Simulation summary

compound; case; method; remark; result
gas-phase dissociative electron attachment e⁻ + BMe2(OSiMe3) → BMe(OSiMe3)⁻ (rearranged) + CH3; -; PBE0-D3(BJ)//ωB97X-D3(BJ); not checked against measurements; thermodynamic threshold energy at 0 K 3.01 eV
a-InGaZnO4 model prepared by cooling at 3 K/ps; "O atom (bonded to 2 In, 1 Ga and 1 Zn; to 1 In, 1 Ga and 1 Zn without the defect; 3.52 Å from the defect) at an O vacancy holding two H (charge +2; as one H on metal and a hydroxyl; the missing O was bonded to 1 In, 1 Ga and 1 Zn; nearest metals In at 2.0 Å, Ga at 2.0 Å, Zn at 2.5 Å, Zn at 2.9 Å and Ga at 2.9 Å)"; HSE06 on r2SCAN geometries; "such values missed their lab check; a learned potential made the glass"; C_Q(¹⁷O) 1.86 MHz
Si-Ge bond breaking by HF2⁻(aq) in SiGe modeled as a SiH(GeH3)(OH)-GeH3 cluster; microsolvated by 3 extra waters, 1 mol/L etchant, associative route; LC-ωPBE-D3(BJ)/SMD//B3LYP-D4; "this method missed its lab check; the change with temperature is unreliable; a lower path may exist; ωB97M-V's barriers for Ge and SiGe are far above those from measured etch rates"; log10 of the pseudo-first-order Eyring rate constant per bond in s⁻¹ at 80 °C and 1 mol/L etchant 0.2
anatase-phase TiO2 in which 1 Y and 1 P replace Ti atoms in a cell of 8 formula units; stress-free Cm phase, most stable arrangement tested, ideal anatase frame with a ≤ b; DFT-LDA; "the same calculation in PBEsol on the r2SCAN+rVV10 structure missed its lab check; the anatase cell is partly reconstructed"; "optical dielectric constant along the a axis 5.99; electronic dielectric constant ε_∞ along b 5.96; ε_∞ along c 5.22"
(111) surface of silicon with one Cl atop every top-layer Si atom; "etch step (*Si)2SiCl2 + H(g) → (*Si)SiHCl2 + *Si• (H• breaking the Si-Si back bond; once the site has reacted with 1 Cl2), 1.15 nm² surface cell"; HSE06-D3(BJ)//r2SCAN+rVV10; "not checked against measurements; an adsorbed atom starts beneath the surface; includes the strain of a crowded layer; other bonds change too"; product energy with respect to the separated reactants -2.07 eV
B2H6 adsorbed on bare α-quartz SiO2(0001), closed by siloxane bridges; coverage 0.70 per nm², intact; r2SCAN+rVV10; -; "slab deformation energy 0.00 eV; adsorbate strain energy (distortion/interaction analysis) 0.00 eV; interaction energy of adsorbate and substrate frozen in their adsorbed geometries -0.25 eV; change in nonlocal dispersion energy on adsorption -0.15 eV"
gas-phase ion-pair formation e⁻ + HNEt2 → CH3CH2NHCH2⁺ + CH3⁻ + e⁻; parent molecule: diethylamine; B2GP-PLYP-D3(BJ)//ωB97X-D3(BJ); not checked against measurements; thermodynamic threshold energy at 0 K 9.07 eV
gas-phase dissociation InEt2(hmds)⁺ → InEt2⁺ + hmds; hmds: bis(trimethylsilyl)amido; ωB97M-V//ωB97X-D3(BJ); not checked against measurements; dissociation energy at 0 K 1.97 eV
polar orthorhombic (Pca21) Hf0.5Zr0.5O2 with Gd on 18.8% of the cation sites and compensating vacancies on 4.69% of the O sites; stress-free, one quasi-random Hf13Zr13Gd6O61 cell, single domain, axis 1 the long one and 3 along the polarization as counted from fluorite; DFT (PBEsol); "not checked against measurements; the polar phase is strongly distorted; a more distorted form of the stress-free polar phase is lower"; "elastic stiffness coefficient c44 (Voigt notation) 55 GPa; elastic stiffness coefficient c55 (Voigt notation) 63 GPa; elastic stiffness coefficient c66 (Voigt notation) 76 GPa"
HfO2 in the polar orthorhombic Pca2_1 structure with Al replacing 12.5% and Ce replacing 6.25% of the cations, charge-balanced by vacancies on 3.12% of the O sites; no applied stress, random alloy modelled by one Hf26Al4Ce2O62 SQS, single-domain, axis convention: 1 the longest axis, 3 parallel to P on the fluorite-referenced branch; HSE06 hybrid DFT; "not checked against measurements; the polar phase is strongly distorted; uncertain, as one strain is very soft"; "d33 -5.9 pm/V; d31 -12.6 pm/V; d32 -5.3 pm/V; d15 -12.7 pm/V; d24 6.5 pm/V"
cyclo[C(CH3)(NCH3)N(CH3)Si]* → SiC(CH3)(NCH3)2* on Ru(10-11); -; harmonic transition-state theory on r2SCAN+rVV10//rev-vdW-DF2; "the same calculation in rev-vdW-DF2 missed its lab check on barriers; a pose with a barely broken bond is lower; only an estimate, as no saddle converged; further bonds break past the saddle"; "log10 of the rate constant of the forward reaction in s⁻¹ at 200 °C -11.0; log10 of the rate constant of the forward reaction in s⁻¹ at 300 °C -6.7; log10 of the rate constant of the forward reaction in s⁻¹ at 400 °C -3.6"
a-In–Ga–Zn–O with cation ratio In:Ga:Zn = 1:1:2; "In atom (with a share of the trapped electrons; neighbours O at 2.08, 2.26, 2.32 and 2.40 Å; nearest metal Zn at 2.64 Å; 3.47 Å from the defect) at interstitial H (charge -1; as a hydroxyl; nearest metals Zn at 2.3 Å, Zn at 2.4 Å, In at 2.5 Å, Ga at 2.6 Å and Ga at 2.8 Å)"; HSE06 ΔSCF on r2SCAN geometries; "not checked against measurements; a learned potential made the glass; it may ionize in a larger cell; metals trap two of the electrons, and in HSE06 such forms are almost never as stable as charge +1; without the cell's charged background, about 0.2 eV higher per unit of positive charge"; XPS chemical shift ΔE_b of the In 3d level relative to its mean in the defect-free film -0.99 eV
interstitial O at the coincidence interface of Pnma NiSi(010) with Ta-terminated WC-type TaN(0001); A = 1.42 nm² per solute, coincidence lattice of 5:19 surface meshes, azimuthal rotation 7.4°, TaN strained by 3.5% and -3%; r2SCAN meta-GGA; "this method missed its lab check; an idealized interface, with no sites tried inside the TaN; the host has moments that may be an artifact; the conductor would break within itself first"; "solute-induced change in the work of separation per solute atom in the Rice-Wang model, solute on the NiSi side after fracture (negative = embrittling) -0.84 eV; solute-induced change in the work of separation per unit area, with the solute left on the NiSi fracture surface -0.09 J m-2"
the gas-phase oxidative addition Rh(C2H4)Cp + NH3 → RhH(C2H4)(NH2)Cp; -; r2SCAN-D4//ωB97X-D3(BJ); the same calculation in ωB97M-V missed its lab check on transition metals' reaction enthalpies; enthalpy of reaction at 298 K -32.0 kJ mol⁻¹
wurtzite Ga0.67Sc0.33N(0001) sandwiched between short-circuited Ti(0001) electrodes; 8 cation planes thick, ordered alloy with zigzag chains of the rarer cation, hcp Ti strained to fit the film, single domain, planes counted from the interface that the polarization points away from; r2SCAN+rVV10; "not checked against measurements; an electrode reconstructed; an interface reacted"; "N(E_F) in cation plane 7 0.045 per eV per cation; N(E_F) in cation plane 8 0.14 per eV per cation"
a free-standing (111) film of 2 cation layers cut from polar orthorhombic (Pca21) HfO2; polar axis c, with 4 H2O taken up on each face per 45 Å² cell; r2SCAN+rVV10; not checked against measurements; "mean cation–O bond length for 3-coordinate O on the negatively polarized surface 2.10 Å; mean atoms-in-molecules (AIM) charge per O atom bonded to 3 cations at the negative (P−) polar face -1.31 e; mean cation–O bond length for 4-coordinate O on the negatively polarized surface 2.18 Å; mean atoms-in-molecules (AIM) charge per O atom bonded to 4 cations at the negative (P−) polar face -1.34 e; avg. OH–cation bond length (OH bound to 1 cation, negative polar face) 2.05 Å; Bader charge averaged over OH species bonded to 1 cation at the surface with negative bound charge -0.66 e"
an isolated pair of neutral H and Nb atoms; lowest electronic state found, spin-unrestricted; scalar-relativistic r2SCAN; -; "net number of unpaired electrons at 1.2 Å 4; net number of unpaired electrons at 1.3 Å 4; net number of unpaired electrons at 1.4 Å 4"
oxygen vacancy in amorphous indium–gallium–zinc oxide (In:Ga:Zn atomic ratio 1:4:1); per-site values, averaged; HSE06 (relaxed in HSE06); "a learned potential made the glass; not checked against measurements"; lowest single-hop barrier, charge +2, vacancy moving 0.75 eV
the intermediate in the aqueous cleavage of the Ge-Ge bond of GeH2(GeH3)-GeH3 (a cluster model of germanium) by water (helped by NH3); "3 further explicit waters, etchant at 1 mol/L, direct path with no adduct; at this point: with the bond broken and a new group on the center"; ωB97M-V/SMD//B3LYP-D4; -; "intrinsic atomic orbital (IAO) charge on the Ge center 0.68 e; charge of the departing Ge atom in the intrinsic atomic orbital basis -0.39 e; Wiberg bond index (WBI) for the new Ge-O bond 0.70"
reaction Si2* → 2 Si* on Si-terminated NiSi2(111); -; harmonic transition-state theory on RPBE//rev-vdW-DF2; an adsorbate's atoms are at most weakly bonded to each other; "log10 of the rate constant of the forward reaction in s⁻¹ at 200 °C 11.9; log10 of the rate constant of the forward reaction in s⁻¹ at 300 °C 12.0; log10 of the rate constant of the forward reaction in s⁻¹ at 400 °C 12.1"
pseudomorphic Zn film on Ir(111); overlayer coverage Θ = 1 monolayer; r2SCAN+rVV10; -; "electron work function 4.67 eV; nearest-neighbour distance between first-layer atoms and substrate Ir atoms 2.66 Å; Bader charge per atom in the first layer 0.22 e; layer-resolved Hirshfeld spin moment per atom of the top layer, absolute value 0.00 μ_B"
amorphous Si3N4 surface with 4.3 NH2 nm⁻² and 4.3 NH nm⁻²; reaction N-H* + Ti(NMe2)4 → N-Ti(NMe2)3* + HNMe2 (Ti(NMe2)4 = tetrakis(dimethylamido)titanium), at a gas pressure of 10 Pa, in a 1.16 nm² simulation cell; transition-state theory on ωB97M-V//r2SCAN+rVV10; "r2SCAN+rVV10 missed its lab check on sticking probabilities; its edge-sharing tetrahedra may be unusually reactive; one patch of a glass that a learned potential made; the slab has a lower form"; "Arrhenius parameter E_a for the rate constant from the adsorbed state at 250 °C 0.57 eV; log10(k/s⁻¹) from the adsorbed state at 250 °C 4.9; log10(k_−1/s⁻¹) for the reverse step at 250 °C 8.7; log10 of the reactive sticking coefficient at 250 °C -4.8"
amorphous gallium-zinc oxide (1:1 Ga:Zn); "O atom (bonded to 2 Ga and 2 Zn; 3.66 Å from the defect) at interstitial H (charge +1; as a hydroxyl; nearest metals Ga at 2.2 Å, Zn at 2.4 Å, Zn at 2.5 Å, Zn at 2.6 Å and Ga at 2.7 Å)"; r2SCAN meta-GGA; "not checked against measurements; a learned potential made the glass; without the cell's charged background, about 0.2 eV higher per unit of positive charge; with the core hole its sign may differ"; "initial-state ΔBE(O 1s) vs. the O mean in the defect-free film -0.24 eV; initial-state contribution to the O 1s binding energy shift, referenced to the same atom with no defect present 0.18 eV"
a-In–Ga–Zn–O with cation ratio In:Ga:Zn = 3:1:1; "In atom (bonded to 5 O; 3.57 Å from the defect) at an O vacancy holding one H (charge -1; as H on metal; the missing O was bonded to 2 In and 1 Ga; nearest metals Ga at 1.9 Å, In at 2.2 Å, In at 2.5 Å, In at 3.5 Å and In at 3.7 Å)"; r2SCAN meta-GGA; "such values missed their lab check, which had only other elements; a learned potential made the glass; it may ionize in a larger cell; metals trap two of the electrons, and in HSE06 such forms are almost never as stable as charge +1"; "C_Q (e²qQ/h) of ¹¹⁵In 199 MHz; EFG asymmetry parameter η 0.26"